Calculated properties

| Crystal | Case | Method | Remark | Homogeneous-switching coercive field from the path's steepest slope, forward [MV/cm] | Intrinsic coercive field for backward switching, from the steepest slope of the energy path [MV/cm] |
|---|---|---|---|---|---|
| wurtzite AlN with Fe on 16.7% of the cation sites | stress-free, one quasi-random Al40Fe8N48 cell, uniform polarization reversal through the layered hexagonal structure | r²SCAN+rVV10 | this method missed its lab check; an electronic state is unsure; real films switch at far lower fields | 29.4 | 29.3 |
| polar o-ZrO2 co-doped on the cation sublattice with Sr (3.12%) and Nb (6.25%) | stress-free, one SQS (Zr29Nb2SrO64), homogeneous switching, polar layers become spacers and spacers become polar | PBEsol | the same calculation in r2SCAN+rVV10 missed its lab check; real films switch at far lower fields | 9.3 | 9.2 |